Computed values

Compound, Case, Theory, Remark, Result
clean AlN(10-10), "Br atom (bonded to H, and to Al of the surface) of intact adsorbed HBr, surface coverage 1.08 nm⁻²", PBEsol ΔSCF on r2SCAN+rVV10 geometries, "not checked against measurements; at best metastable, as a reacted form is lower", Br 3d5/2 binding energy shift relative to Br bonded to H in gas-phase HBr -0.67 eV
"p(2×1)-O/Mo(110) (0.5 ML, threefold hollow)", "Br atom (bonded to 3 Mo of the surface) of reacted HBr (split into Br (on Mo) and H (on Mo)), surface coverage 0.89 nm⁻²", RPBE ΔSCF on r2SCAN+rVV10 geometries, not checked against measurements; other products may be lower, Br 3d5/2 binding energy plus the adsorbate-free surface's work function minus the 3d5/2 binding energy of Br bonded to H in gaseous HBr -3.23 eV
"Ru(0001), with a quarter layer of O in hcp hollows (2×2)", "Br atom (bonded to 3 Ru of the surface; one of 2 alike) of reacted Br2 (split into 2 × Br (on Ru)), coverage 0.99 per nm²", PBEsol ΔSCF on r2SCAN+rVV10 geometries, not checked against measurements; other products may be lower, "Br 3d5/2 BE shift vs. Br bound to Br in Br2(g), with the adsorbate-free surface's work function added -3.12 eV"
β-Si3N4 (0001) with surface densities of 6.0 nm⁻² for NH2 and 6.0 nm⁻² for NH, "Br atom (bonded to Hf; accepting 2 H bonds from N; one of 4 alike) of intact adsorbed HfBr4, surface coverage 0.67 nm⁻²", r2SCAN ΔSCF on r2SCAN+rVV10 geometries, not checked against measurements, Br 3d5/2 binding energy shift relative to Br bonded to Hf in gas-phase HfBr4 -3.10 eV; initial-state contribution to the Br 3d5/2 core-level shift relative to Br bonded to Hf in gas-phase HfBr4 -2.09 eV; final-state term of ΔBE(Br 3d5/2) vs. gas-phase HfBr4 (reference Br bonded to Hf) -1.01 eV
clean (111) surface of iridium, "Br atom (bonded to 3 Ir of the surface) of reacted HBr (split into Br (on Ir) and H (on Ir)), surface coverage 0.98 nm⁻²", PBEsol ΔSCF on r2SCAN+rVV10 geometries, not checked against measurements; other products may be lower, Br 3d5/2 binding energy plus the adsorbate-free surface's work function minus the 3d5/2 binding energy of Br bonded to H in gaseous HBr -2.35 eV
"dehydrated amorphous SiO2 with strained, exposed Si sites and 1.4 free OH/nm²", "Br atom (in Br3Hf; bonded to Hf; one of 2 alike) of reacted HfBr4 (split into Br3Hf (on O and Si) and Br (on Si)), surface coverage 0.69 nm⁻²", HSE06 ΔSCF on r2SCAN+rVV10 geometries, "not checked against measurements; one small patch, and a learned potential made the glass; the surface is metastable, as it has a lower form; other products may be lower", Br 3d5/2 binding energy shift relative to Br bonded to Hf in gas-phase HfBr4 -1.68 eV
bare NiAl(110), "Br atom (bonded to 2 Ni and Al of the surface) of reacted SiBr4 (split into Br3Si (on Al and Ni) and Br (on Al and Ni)), coverage 1.08 per nm²", PBEsol ΔSCF on r2SCAN+rVV10 geometries, not checked against measurements; other products may be lower, Br 3d5/2 binding energy plus the adsorbate-free surface's work function minus the 3d5/2 binding energy of Br bonded to Si in gaseous SiBr4 -2.37 eV
clean (111) surface of copper, "Br atom (bonded to Zr, and to 2 Cu of the surface; one of 2 alike) of intact adsorbed ZrBr4, surface coverage 1.14 nm⁻²", RPBE ΔSCF on r2SCAN+rVV10 geometries, not checked against measurements, Br 3d5/2 binding energy plus the adsorbate-free surface's work function minus the 3d5/2 binding energy of Br bonded to Zr in gaseous ZrBr4 -2.31 eV
clean RuAl(110), "Br atom (bonded to 2 Ru of the surface; one of 2 alike) of reacted Br2 (split into 2 × Br (on Ru)), surface coverage 1.00 nm⁻²", PBEsol ΔSCF on r2SCAN+rVV10 geometries, not checked against measurements; other products may be lower, "Br 3d5/2 BE shift vs. Br bound to Br in Br2(g), with the adsorbate-free surface's work function added -3.56 eV"
bare Pnma-NiSi(010) (shortest cell edge along b), "Br atom (bonded to Si of the surface) of reacted HBr (split into Br (on Si) and H (on Si)), surface coverage 0.89 nm⁻²", RPBE ΔSCF on r2SCAN+rVV10 geometries, "not checked against measurements; the thin slab distorts; the surface is metastable, as it has a lower form; other products may be lower", Br 3d5/2 binding energy plus the adsorbate-free surface's work function minus the 3d5/2 binding energy of Br bonded to H in gaseous HBr -3.96 eV
"OH-terminated m-HfO2(-111) (terminal OH: 2.3 nm⁻², bridging OH: 2.3 nm⁻²)", "Br atom (bonded to Hf) of intact adsorbed HfBr4, surface coverage 0.76 nm⁻²", PBEsol ΔSCF on r2SCAN+rVV10 geometries, "not checked against measurements; at best metastable, as a reacted form is lower; a bond of the surface opens", Br 3d5/2 binding energy shift relative to Br bonded to Hf in gas-phase HfBr4 -2.57 eV